Calculated properties

With rSCAN, we obtain for tetragonal PbSe2 (space group I4/mcm) a theoretical energy gap between occupied and unoccupied states of 0.000 eV.
Calculations on a Se-for-Si substitution (SeSi) (site 1 of 7) in 21R-SiC (3.57% Se doping) with HSE06 yield a theoretical energy gap between occupied and unoccupied states of 0.000 eV.
With r2SCAN, we obtain for Si substituting for As (site 1 of 2) in CaAsSe3 (space group P1) (1 in 6) a theoretical energy gap between occupied and unoccupied states of 0.684 eV.
Calculations on orthorhombic ordered Sn0.0625Ge0.9375 (space group Amm2) with GFN1-xTB (tight binding) yield a theoretical energy gap between occupied and unoccupied states of 0.000 eV.
Calculations on the neutral O self-interstitial (O_i) in tetragonal K3NiO2 (space group P4_2/mnm) (24-site supercell) with PBE0 yield a theoretical energy gap between occupied and unoccupied states of 1.874 eV, a total spin moment m_s of the cell of 6 μB and a largest atomic spin magnetic moment of 1.513 μB.
With BLYP, we obtain for Ru substituting for Sn in Cu2HgSnTe4 (space group I-42m) (1 in 4) a theoretical energy gap between occupied and unoccupied states of 0.000 eV.
Calculations on a neutral In vacancy (site 2 of 4) in In4GaAs3Sb2 (space group Cm) (30-atom cell) with HSE06 yield a theoretical energy gap between occupied and unoccupied states of 0.000 eV.
Calculations on rhombohedral In4GaAl2As7 (space group R3m) with AM05 yield a theoretical energy gap between occupied and unoccupied states of 0.000 eV.
Calculations on I substituting for Te in tetragonal InTe (space group I4/mcm) (1 in 16) with PBEsol yield a theoretical energy gap between occupied and unoccupied states of 0.000 eV.
With HSE06, we obtain for a Sb-for-S substitution (SbS) (site 3 of 7) in monoclinic Cd4HgZn2S7 (space group Cm) (1 out of 21) a theoretical energy gap between occupied and unoccupied states of 0.919 eV, a total spin moment m_s of the cell of 1 μB and a largest atomic spin magnetic moment of 0.280 μB.
With SCAN0, we obtain for a Li-for-Nb substitution (LiNb) in fergusonite YNbO4 (1 out of 8) a theoretical energy gap between occupied and unoccupied states of 3.921 eV, a total spin moment m_s of the cell of 4 μB and a largest atomic spin magnetic moment of 0.741 μB.
With PBEsol, we obtain for SiGe (space group Pmmn) a theoretical energy gap between occupied and unoccupied states of 0.080 eV.